Simulation summary

GGA-PBE run on orthorhombic AlIn2As2Sb (Imm2) finished: volume = 29.5 Å³ per atom
rigid-ion Morse (force field) run on rhombohedral ZrAl2BaO6 (R32) finished: volume = 10.9 Å³ per atom
HSE run on GeSi11 (Pmm2), +3% uniaxial strain along [010] finished: theoretical band gap = 0.84 eV
PET-OMat-S (machine-learned potential) run on tetragonal Ni3Co3Fe2 (P-4m2) finished: volume = 11.0 Å³ per atom
MACE-MPA-0 (machine-learned potential) run on orthorhombic GaCuAsBr (I212121), +3.38% shear deformation between [100] and [010] finished: E_strain = 1.831 meV/atom, shear component of the stress tensor = 0.702 GPa
GGA-PBE run on trigonal Al3Ag2Co (P3m1), [1-100] axis strained uniaxially by -2% finished: magnetic moment per atom = 0.09 μ_B/atom
rev-vdW-DF2 run on rhombohedral carbon (R-3m), -2% (0001) biaxial strain (remark: without LO-TO splitting) finished: highest phonon wavenumber at q = 0 (without LO–TO splitting) = 1698 1/cm; vs experiment: unstrained C (diamond, Fd-3m): highest zone-centre phonon 1332 cm⁻¹ (single crystal, Raman)
SevenNet-0 (machine-learned potential) run on cubic PbCo3C (Pm-3m) finished: longitudinal sound velocity vl (polycrystalline) = 4.270 km s⁻¹, aggregate shear-wave velocity VS = 1.791 km s⁻¹, elastic-constant Debye temperature TD = 264.2 K
PBE+D3(BJ) run on monoclinic LiH4GaO4 (P2/m) finished: formation energy from the elements = -1.39 eV atom⁻¹
r²SCAN+D3(BJ) run on trigonal NbW3S4Te4 (P3m1), +1.2% (0001) biaxial strain finished: strain perpendicular to the (0001) plane = -0.443 %
HSE run on ordered Sn0.5Ge0.5Se, 2D form, in-plane uniaxial ε = +1.6%, ⊥ shortest lattice translation (remark: doubtful) finished: conduction band minimum below the vacuum level = 3.15 eV
DFT-LDA run on monoclinic InAg (C2/m) (remark: without LO-TO splitting) finished: highest phonon wavenumber at q = 0 (without LO–TO splitting) = 169 1/cm